Computed values

Calculations on cubic HfTa$_{3}$C$_{4}$ (space group Pm-3m) with r²SCAN yield a D(E$_{F}$) of 0.27 per eV per atom. With r²SCAN+rVV10, we obtain for orthorhombic K$_{3}$AuI$_{2}$ (space group Immm) a ΔH$_{f}$ of -1.2 eV/atom. With r²SCAN, we obtain for monoclinic SnSi$_{2}$S$_{6}$ (space group C2/c) a hydrostatic pressure coefficient of the energy gap of 14.5 meV/GPa, a calculated band gap volume deformation potential of -0.37 eV and a B of 25.4 GPa. Calculations on orthorhombic Ag$_{3}$BiTe$_{4}$ (space group Pmn2$_{1}$) with r²SCAN+rVV10 yield an elastic stiffness constant C$_{11}$ of 52.1 GPa, an elastic stiffness constant C$_{12}$ of 38.9 GPa, an elastic stiffness constant C$_{13}$ of 31.5 GPa, an elastic stiffness constant C$_{22}$ of 51.2 GPa, an elastic stiffness constant C$_{23}$ of 32.8 GPa and an elastic stiffness constant C$_{33}$ of 54.1 GPa. With r²SCAN, we obtain for rhombohedral LaCoSi$_{2}$ (space group R-3m) a wavelength of the reflectance dip of 630 nm and a dip reflectivity R$_{dip}$ of 39 %. Calculations on tetragonal Ba$_{2}$Pd$_{4}$ZnSn$_{3}$ (space group P-4m2) with r²SCAN yield a zz component of the Ba electric-field-gradient tensor in its principal axis system of 2.66 ×10²¹ V/m², an EFG asymmetry parameter η at the Ba site of 0.82, an absolute value of the nuclear quadrupole coupling constant of barium of 15.2 MHz, a highest pure quadrupole resonance frequency of barium of 8.40 MHz, a zz component of the Zn electric-field-gradient tensor in its principal axis system of 4.47 ×10²¹ V/m² and an EFG asymmetry parameter η at the Zn site of 0.00. With r²SCAN, we obtain for tetragonal Sc$_{2}$ZrRh$_{5}$Ge$_{2}$ (space group P4/mbm) an absolute value of the nuclear quadrupole coupling constant of zirconium of 7.65 MHz, a highest pure quadrupole resonance frequency of zirconium of 2.30 MHz, a zz component of the Ge electric-field-gradient tensor in its principal axis system of -3.79 ×10²¹ V/m², an EFG asymmetry parameter η at the Ge site of 0.24, an absolute value of the nuclear quadrupole coupling constant of germanium of 18.0 MHz and a highest pure quadrupole resonance frequency of germanium of 2.98 MHz. With r²SCAN, we obtain for tetragonal KAcSnO$_{4}$ (space group I4mm) a number of 5s electrons per tin atom in filled states of 0.6, a VBM-referenced center of mass of the occupied Sn 5s partial DOS of -5.95 eV, a number of 5p electrons per tin atom in filled states of 0.9, a VBM-referenced center of mass of the occupied Sn 5p partial DOS of -3.33 eV, a number of 2p electrons per oxygen atom in filled states of 5.0 and a VBM-referenced center of mass of the occupied O 2p partial DOS of -1.39 eV. With r²SCAN, we obtain for tetragonal Ba$_{5}$AgIn$_{4}$ (space group P4/mmm) a K$_{0}$ of 25 GPa. Calculations on monoclinic La$_{2}$YScTe$_{4}$ (space group P2/m) with r²SCAN+rVV10 yield a minimum Sc–Te interatomic distance of 2.98 Å, a minimum Y–Te interatomic distance of 3.05 Å and a minimum La–Te interatomic distance of 3.19 Å. Calculations on orthorhombic LaCu$_{3}$Al$_{2}$ (space group Cmcm) with r²SCAN yield a La 5d contribution to N(E$_{F}$) in states per eV per La atom of 0.86, a La 4f contribution to N(E$_{F}$) in states per eV per La atom of 0.092, a Cu 3d contribution to N(E$_{F}$) in states per eV per Cu atom of 0.096 and an Al 3p contribution to N(E$_{F}$) in states per eV per Al atom of 0.41. Calculations on orthorhombic Zr$_{3}$Pt$_{3}$ZnAl$_{2}$ (space group Amm2) with r²SCAN yield an elastic stiffness constant C$_{11}$ of 176 GPa, an elastic stiffness constant C$_{12}$ of 155 GPa, an elastic stiffness constant C$_{13}$ of 151 GPa, an elastic stiffness constant C$_{22}$ of 241 GPa, an elastic stiffness constant C$_{23}$ of 109 GPa and an elastic stiffness constant C$_{33}$ of 244 GPa. With r²SCAN, we obtain for Tm2CdGe2 (space group P4/mbm) a spectral reflectance R(λ) at 450 nm of 51 %, a spectral reflectance R(λ) at 550 nm of 49 %, a spectral reflectance R(λ) at 633 nm of 47 % and a spectral reflectance R(λ) at 650 nm of 47 %. With r²SCAN, we obtain for tetragonal Sc$_{6}$InSn (space group P4/mmm) a bandwidth of hyperbolic dispersion of 0.00 eV and an average interband dielectric loss factor ε″ over the 800–2500 nm band of 30. With HSE06, we obtain for monoclinic C$_{3}$H$_{4}$N$_{4}$O (space group P2$_{1}$/c) a calculated minimum direct band gap of 5.34 eV and a calculated band gap with SOC of 5.24 eV. With r²SCAN+rVV10, we obtain for Ca2GaBiAs (space group P21/m) a real part of the dielectric function at 633 nm of 7.9 and an imaginary part of the relative permittivity at 633 nm of 12. Calculations on rhombohedral LaYTeS (space group R3m) with r²SCAN+rVV10 yield a L* value of 61, an a* value of 22, a b* coordinate in CIELAB colour space of 16 and a metric chroma C*$_{ab}$ of 27. Calculations on hexagonal Nb$_{4}$SnC$_{2}$N (space group P-6m2) with r²SCAN yield an average volume per atom of 14 A^3/atom. With r²SCAN+U, we obtain for triclinic Li$_{4}$Ni$_{5}$O$_{10}$ (space group P-1) a m$_{h}$* (16° from c) of 4.6 m₀, an effective hole mass along a direction tilted 8° from the normal to the b–c plane of 9.2 m₀ and a hole effective mass at 2° from the b axis of 18 m₀. Calculations on Pt6VLi (space group No. 123) with r²SCAN yield an average Li Bader charge of 0.87 e, an average V Bader charge of 1.46 e and an average Pt Bader charge of -0.39 e. Calculations on rhombohedral NpI$_{2}$F (space group R3m) with r²SCAN+rVV10 shifted to the HSE06 gap yield a n(E ⊥ c) at 589 nm of 2.17 and a n (E ∥ c, λ = 589 nm) of 2.21. Calculations on hexagonal Ca$_{3}$PdSn$_{3}$Bi$_{2}$ (space group P-62m) with r²SCAN+rVV10 yield a ΔH$_{f}$ of -0.7 eV/atom. With r²SCAN+rVV10, we obtain for trigonal NaGaHfBr$_{6}$ (space group P-31c) an absolute value of the nuclear quadrupole coupling constant of gallium of 0.699 MHz, a highest pure quadrupole resonance frequency of gallium of 0.349 MHz, a zz component of the Hf electric-field-gradient tensor in its principal axis system of -0.40 ×10²¹ V/m², an EFG asymmetry parameter η at the Hf site of 0.00, an absolute value of the nuclear quadrupole coupling constant of hafnium of 32.6 MHz and a highest pure quadrupole resonance frequency of hafnium of 6.99 MHz. Calculations on rhombohedral RaRh$_{4}$O$_{8}$ (space group R-3m) with r²SCAN yield a zz component of the Ra electric-field-gradient tensor in its principal axis system of -40.6 ×10²¹ V/m² and an EFG asymmetry parameter η at the Ra site of 0.00.